Simulation summary

1. gold dialuminide (Fm3̄m): r2SCAN meta-GGA formation enthalpy -0.48 eV/atom [measured: formation enthalpy -30.2 kcal/mol (298 K)]
2. Ta₄N₃ (I4/mmm), vacancy-ordered rock-salt structure: RPBE on r2SCAN geometries formation enthalpy -0.75 eV/atom